K$_{2}$PbPuTe$_{4}$ (P2/m) | r²SCAN+rVV10 | K 3p electron count per atom (filled states) 6.0 | occupied K 3p band center relative to the valence band maximum -13.75 eV | Pb 6s electron count per atom (filled states) 1.9 | occupied Pb 6s band center relative to the valence band maximum -6.97 eV | Pb 6p electron count per atom (filled states) 1.8 | Pu 6d electron count per atom (filled states) 2.3
Li$_{2}$ThSnSe$_{4}$ (P2/m) | r²SCAN+rVV10 | Se 4p electron count per atom (filled states) 4.7 | occupied Se 4p band center relative to the valence band maximum -2.82 eV
Y$_{2}$PdCu$_{3}$ (Pmm2) | DFT-r2SCAN | Y 4d electron count per atom (filled states) 2.1 | yttrium 4d band centre (filled states only, Fermi level at zero) -2.47 eV | Pd 4d electron count per atom (filled states) 9.4 | palladium 4d band centre (filled states only, Fermi level at zero) -3.40 eV | Cu 3d electron count per atom (filled states) 9.7 | copper 3d band centre (filled states only, Fermi level at zero) -3.14 eV
ZrF$_{4}$·3H$_{2}$O (P$\bar{1}$) | r²SCAN+rVV10 | Zr 4d electron count per atom (filled states) 1.5 | occupied Zr 4d band center relative to the valence band maximum -3.31 eV | O 2p electron count per atom (filled states) 5.0 | occupied O 2p band center relative to the valence band maximum -3.01 eV | H 1s electron count per atom (filled states) 0.3 | occupied H 1s band center relative to the valence band maximum -6.08 eV
KNaMnO$_{2}$ (Cccm) | r²SCAN+U | K 3p electron count per atom (filled states) 5.9 | occupied K 3p band center relative to the valence band maximum -13.90 eV | Mn 3d electron count per atom (filled states) 5.2 | occupied Mn 3d band center relative to the valence band maximum -2.20 eV | O 2p electron count per atom (filled states) 5.3 | occupied O 2p band center relative to the valence band maximum -2.39 eV
MgNi4Cu (F-43m) | DFT-r2SCAN | Ni 3d electron count per atom (filled states) 8.9 | nickel 3d band centre (filled states only, Fermi level at zero) -1.93 eV | Cu 3d electron count per atom (filled states) 9.8 | copper 3d band centre (filled states only, Fermi level at zero) -2.57 eV
ScMn2Si2 (Pbcm) | DFT-r2SCAN | Sc 3d electron count per atom (filled states) 2.0 | scandium 3d band centre (filled states only, Fermi level at zero) -2.28 eV | Mn 3d electron count per atom (filled states) 5.9 | manganese 3d band centre (filled states only, Fermi level at zero) -2.42 eV | Si 3p electron count per atom (filled states) 3.1 | silicon 3p band centre (filled states only, Fermi level at zero) -3.63 eV
C$_{8}$H$_{3}$ClO$_{3}$ (P$\bar{1}$) | r²SCAN+rVV10 | Cl 3p electron count per atom (filled states) 5.0 | occupied Cl 3p band center relative to the valence band maximum -2.60 eV